| compound | system | method | remark | result |
|---|---|---|---|---|
| hexagonal nickel arsenide (10-10) on top of gallium selenide (0001) [P6₃/mmc] | - | r²SCAN+rVV10 | - | closest atomic contact across the interface 3.20 Å; interface dipole 0.28 eV |
| Cmcm ZrSi(010) on Cmme Pb2OClF(010) | - | r²SCAN+rVV10 | this method failed a lab check: work of separation | ideal work of separation (W_sep) 0.38 J/m² |
| tetragonal magnesium fluoride (110) with a tetragonal V₈N(210) overlayer | - | r²SCAN+rVV10 with HSE06 band edges | this method failed a lab check: a barrier's change between two metals on one substrate | Schottky barrier Φn 2.23 eV; Schottky barrier Φp 7.40 eV |
| rock salt-structured sodium chloride (110)/CuAu(101) interface | - | r²SCAN+rVV10 | this method failed a lab check: a work of adhesion's change between two substrates | separation work 0.50 J/m²; interfacial work of adhesion (bounded above by 2γ of the metal) 0.50 J/m²; contact angle (CA) 130 degrees |
| film of tetragonal copper indium diselenide (110) on chalcopyrite copper aluminum ditelluride (110) | - | r²SCAN+rVV10 with dielectric-dependent hybrid r²SCAN band edges | - | Ev(film) - Ev(substrate) -0.20 eV |
| rhombohedral PdCoO₂(01-12) on top of monoclinic tantalum triselenide (001) | - | r²SCAN+rVV10 | - | ideal work of separation (W_sep) 0.67 J/m²; closest atomic contact across the interface 2.47 Å; interfacial contact potential -0.58 eV |
| P63/mmc Ti2AlN(0001) on R-3c TeO3(01-12) | - | r²SCAN+rVV10 | - | closest atomic contact across the interface 1.96 Å; interface dipole -2.89 eV |
| hexagonal Pd₂Ge(10-11) on top of cubic TiW(110) [bcc (110)] | - | r²SCAN+rVV10 | - | ideal work of separation (W_sep) 3.61 J/m²; closest atomic contact across the interface 2.56 Å; interfacial contact potential -0.08 eV |
| crystalline TaZrC₂ on a hafnium oxide substrate, with 7 O/nm² at the interface | - | DFT (r2SCAN) | a learned potential made the glass | vacuum work function of the separated metal slab 4.930 eV |
| tetragonal TiGa₃(112) on top of tetragonal NiSi₃P₄(100) | - | r²SCAN+rVV10 | - | closest atomic contact across the interface 2.37 Å; interface dipole -1.08 eV |
| Pm-3m TiRu(100) on Cmcm CaSO4(010) | - | r²SCAN+rVV10 | - | closest atomic contact across the interface 2.12 Å; interface dipole 1.94 eV |
| Pnma Ru4Si3(001) on R-3m NaScO2(10-14) | - | r²SCAN+rVV10 | this method failed a lab check: work of separation | ideal work of separation (W_sep) 1.31 J/m² |
| cubic lanthanum phosphide (100) on top of antifluorite sodium telluride (111) | - | r²SCAN+rVV10 | - | ideal work of separation (W_sep) 0.58 J/m²; closest atomic contact across the interface 2.80 Å; interface dipole 0.75 eV |
| trigonal hafnium diselenide (0001) with a Fe2P-type palladium silicide (0001) overlayer | - | r²SCAN+rVV10 with HSE06 band edges | this method failed a lab check: a barrier's change between two metals on one substrate | Schottky barrier Φn 0.18 eV; Schottky barrier Φp 0.82 eV |
| monoclinic tungsten trioxide-structured tungsten trioxide (010)/titanium aluminide (101) interface | - | r²SCAN+rVV10 with HSE06 band edges | - | Schottky barrier Φn -0.12 eV |
| hexagonal boron nitride (0001) with a cubic Ni₃Ge(111) overlayer | - | r²SCAN+rVV10 with HSE06 band edges | this method failed a lab check: a barrier's change between two metals on one substrate | Schottky barrier Φn 2.92 eV; Schottky barrier Φp 2.59 eV |
| tetragonal magnesium silicon arsenide (001) on top of tetragonal zinc tin phosphide (100), fit 3 | - | r²SCAN+rVV10 | - | minimum atom–atom separation across the interface 2.25 Å |
| F-43m AlP(110) on F-43m CuBr(110) | - | r²SCAN+rVV10 with HSE06 band edges | not checked against measurements | Ev(film) - Ev(substrate) -0.21 eV; Ec(film) - Ec(substrate) -0.13 eV |
| interfacial B occupying the Si site in the C54-TiSi₂(111)/Si(001) contact | 2D concentration of 1.12×10¹⁴ atoms per cm² | DFT (r2SCAN) | another sort of site lies lower; a lone dopant may differ; an idealized interface; this method failed its lab check | ΔE vs. main interface site (Si site, Si interior) 1.24 eV; energy at the substitutional site in the seventh Si atomic layer relative to the main interface site 1.05 eV; E_rel (substitutional, Si atomic layer 3, main interface site = 0) 0.57 eV; site energy when replacing a host atom in the second silicon atomic layer, with the main interface site taken as zero 0.51 eV; relative energy when substituting for Si in the first Si atomic layer (main interface site = 0) 0.00 eV; total-energy difference for the dopant on an Si site in the first atomic plane of C54-phase TiSi₂, referenced to the main interface site 0.49 eV |
| AlAs0.25Sb0.75/In0.1875Al0.25Ga0.5625Sb on GaSb(001) | - | HSE06 + SOC | - | Ec(second layer) - Ec(first layer) -0.082 eV; Ev(first layer) - Ev(second layer) -0.493 eV; calculated bandgap of the first layer 1.380 eV; calculated bandgap of the second layer 0.806 eV |
| AlGaSb₂(001)–gallium interface | - | DFT (r2SCAN) | - | areal energy density of the interface 0.49 J/m² |
| CsCl-type HoMg(100) on top of sulvanite-type copper tantalum telluride (100) | - | r²SCAN+rVV10 | this method failed a lab check: work of separation | ideal work of separation (W_sep) 1.91 J/m² |
| film of cubic copper(I) iodide (110) on cubic cadmium sulfide (110) | - | r²SCAN+rVV10 | not checked against measurements | Ev(film) - Ev(substrate) 1.62 eV; Ec(film) - Ec(substrate) 1.64 eV |
| 4H-SiC(000-1)–MgPd interface | - | r²SCAN with HSE06 band edges | this method failed its lab check | Schottky barrier Φn 1.80 eV; Schottky barrier Φp 1.34 eV |